Calculated properties

* Rb2O3(ClO4) [Amm2]: DFT-r2SCAN (remark: the magnetic order is undecided) maximum local magnetic moment 0.31 μ_B, magnetic polarization J 0.07 T, energy by which FM order is favored over the best competing order 0.0 meV per magnetic atom
* MnFeTe2 [P-4m2]: DFT-r2SCAN density 5.35 g/cm^3, cohesive energy per atom 3.43 eV atom⁻¹
* NiMnAl2O6 [R3]: r2SCAN+U maximum local magnetic moment 2.67 μ_B, magnetic polarization J 0.13 T, energy by which FM order is favored over the best competing order -3 meV per magnetic atom
* Rb3Co2O5 [C2/m]: r2SCAN+U formation enthalpy -1.4 eV atom⁻¹
* Lu2Fe3Co [Pmna]: DFT-r2SCAN formation enthalpy -0.2 eV atom⁻¹
* ordered Rb0.5K0.5MgH3 [P4/mmm]: DFT-HSE06 computed minimum direct band gap 4.81 eV, density 2.24 g/cm^3, energy above the convex hull of competing phases 6 meV per atom
* Li3Gd2NiSn2 [Pn-3m]: DFT-r2SCAN average volume per atom 19 Å³/atom
* BaGaSnH [P3m1], element: H: DFT-r2SCAN energy above hull (E_hull) of the H-free host framework 9 meV per atom
* Co2WCl7 [P2/c]: r2SCAN+U density 3.29 g/cm^3, energy above the convex hull of competing phases 20 meV per atom
* LaSc(BO3)2 [R-3], without spin polarization: DFT-r2SCAN shear elastic modulus 51 GPa, elastic modulus 138 GPa
* ThPtGe [P-62m]: DFT-r2SCAN average volume per atom 22 Å³/atom
* CsY2CuTe4 [Cmcm]: DFT-r2SCAN density 5.49 g/cm^3, energy above the convex hull of competing phases 28 meV per atom, cohesive energy per atom 4.10 eV atom⁻¹
* LiTi4CrBi2 [I4/mcm]: DFT-r2SCAN computed VBM–CBM gap 0.0 eV
* strontium fluoroiodide [P4/nmm]: an estimate of Eu²⁺'s light (r2SCAN+U ΔSCF and a learned potential's force constants, scaled to measurement) Eu²⁺ 5d-4f PL energy (est.) 2.86 eV
* GdMn2H6 [F-43m]: DFT-r2SCAN maximum local magnetic moment 6.89 μ_B, magnetic polarization J 0.00 T, energy by which FM order is favored over the best competing order -17 meV per magnetic atom
* Cs5V3F11 [C2/m]: r2SCAN+U density 4.50 g/cm^3
* Ca2CrWO6 [C2/m]: DFT-r2SCAN computed VBM–CBM gap 0.0 eV
* Tl2PdI4Br2 [Pc], gap: HSE06, wavelength: 589, thickness: 500: r2SCAN+rVV10 with independent particles and HSE06's gap, where absorption reaches 1 per μm (remark: by direct transitions alone, 0.17 eV above the indirect gap) threshold energy hν for an absorption coefficient of 1 per micron 1.03 eV
* NaTl2Ag3S3 [P63/mmc]: DFT-HSE06 computed minimum direct band gap 0.79 eV
* Y2SeCl2 [R-3m]: r2SCAN+rVV10 formation enthalpy -2.2 eV atom⁻¹
* SbAs3Se6 [P21]: DFT (LDA) average volume per atom 23 Å³/atom
* Fe5Nb2O12 [R3]: r2SCAN+rVV10 formation enthalpy -2.1 eV atom⁻¹
* Na3Cr5O8 [R-3m]: r2SCAN+U average volume per atom 10 Å³/atom
* NaFe2OF5 [Imm2], transition: Néel: r2SCAN+U fit to orders, Monte Carlo Néel temperature from energy mapping 442 K